First-principles data

Within r2SCAN+rVV10, Al(OH)2Br·2H2O (space group C2/c) is found to have an isochoric specific heat at 298 K of 0.918 J/(g K).
Within DFT (r2SCAN), Na2SeO4 (space group Fddd) is found to have an isochoric specific heat at 298 K of 0.713 J/(g K).
Ca5STe4 (space group Immm) was studied in r2SCAN+rVV10, where its isochoric specific heat at 298 K equals 0.322 J/(g K).
Within DFT (r2SCAN), triclinic copper tungstate is found to have an isochoric specific heat at 298 K of 0.355 J/(g K).
Within DFT (r2SCAN), RbS2Sc (space group R-3m) is found to have an isochoric specific heat at 298 K of 0.476 J/(g K).
FeO8RuSr4 (space group Cmmm) was studied in r2SCAN+U, where its isochoric specific heat at 298 K equals 0.456 J/(g K).
Within r2SCAN+U, BaMo2(P2O7)2 (space group C2/c) is found to have an isochoric specific heat at 298 K of 0.501 J/(g K).
SrCuP2O7 (space group P21/c) was studied in DFT (r2SCAN), where its isochoric specific heat at 298 K equals 0.561 J/(g K).
CoF5Sr (space group C2/c) was studied in r2SCAN+U, where its isochoric specific heat at 298 K equals 0.621 J/(g K).
Within DFT (r2SCAN), LiPF6 (space group R-3) is found to have an isochoric specific heat at 298 K of 0.930 J/(g K).
octalithium silicate (Li8SiO6) (space group P6_3cm) was studied in DFT (r2SCAN), where its isochoric specific heat at 298 K equals 1.40 J/(g K).
CuLiO (space group I4/mmm) was studied in DFT (r2SCAN), where its isochoric specific heat at 298 K equals 0.670 J/(g K).
BiS3Sb (space group Pnma) was studied in r2SCAN+rVV10, where its isochoric specific heat at 298 K equals 0.274 J/(g K).
Ag2GaS4Sc (space group I-4) was studied in DFT (r2SCAN), where its isochoric specific heat at 298 K equals 0.397 J/(g K).
Within DFT (r2SCAN), Ga(IO3)3 (space group P63) is found to have an isochoric specific heat at 298 K of 0.415 J/(g K).
Within r2SCAN+rVV10, GeS (space group P3m1) is found to have an isochoric specific heat at 298 K of 0.437 J/(g K).